Calculations on thiophene adsorbed on α-quartz SiO2(0001) with 9.7 geminal silanols per nm² (coverage 0.70 per nm², intact) with rev-vdW-DF2//r2SCAN+rVV10 (remark: the same calculation in r2SCAN+rVV10 missed its lab check) yield a ΔE_ads (negative means binding) of -0.30 eV.